PBEsol run on the Σ25 (430)[001] symmetric tilt grain boundary in fcc Rh (remark: the same calculation in r2SCAN missed its lab check) finished: specific grain boundary energy = 1.545 J m⁻²
r2SCAN run on asymmetric 43.1° grain boundary (3 -15 5)/(13 -9 3) (Σ37) in fcc Ir (remark: not checked against measurements) finished: interfacial energy of the grain boundary = 1.87 J m⁻²
PBEsol run on Σ3 (112)[1-10] symmetric tilt grain boundary in bcc Mo (remark: the same calculation in r2SCAN missed its lab check) finished: specific grain boundary energy = 0.575 J m⁻²
r2SCAN run on asymmetrical tilt grain boundary Σ3 (22-1)/(001), rotation axis [1-10], in fcc Al (remark: this method missed its lab check) finished: interfacial energy of the grain boundary = 0.469 J m⁻², areal excess volume = 0.24 angstrom
RPBE run on the Σ43 (761)[-111] symmetric tilt grain boundary in bcc Ta (remark: the same calculation in r2SCAN missed its lab check; may depend on the cell's size) finished: specific grain boundary energy = 0.935 J m⁻²
RPBE run on the Σ5 (430)/(100)[001] asymmetric tilt grain boundary in fcc Cu (remark: the same calculation in r2SCAN missed its lab check) finished: specific grain boundary energy = 0.820 J m⁻²
RPBE run on Σ33 (714)[11-2] symmetric tilt grain boundary in CsCl-type RuAl (remark: not checked against measurements) finished: specific grain boundary energy = 1.573 J m⁻²
RPBE run on asymmetric Σ3 [1-10] tilt boundary joining the (22-1) and (001) planes of two body-centred cubic tungsten grains (remark: the same calculation in r2SCAN missed its lab check) finished: specific grain boundary energy = 1.569 J m⁻²
RPBE run on the Σ19 (532)[-111] symmetric tilt grain boundary in bcc Nb (remark: the same calculation in r2SCAN missed its lab check; may depend on the cell's size) finished: specific grain boundary energy = 0.789 J m⁻²
PBEsol run on asymmetric 51.7° grain boundary (6 -8 5)/(2 0 -1) (Σ25) in fluorite NiSi2 (remark: not checked against measurements) finished: interfacial energy of the grain boundary = 1.05 J m⁻²
PBEsol run on Σ37 (610)[001] symmetric tilt grain boundary in fcc Au (remark: the same calculation in r2SCAN missed its lab check; a lower structure may exist) finished: specific grain boundary energy = 0.535 J m⁻²
r2SCAN run on the Σ17 (223)[1-10] symmetric tilt grain boundary in rock-salt TiN (remark: not checked against measurements) finished: interfacial energy of the grain boundary = 2.433 J m⁻², areal excess volume = 0.37 angstrom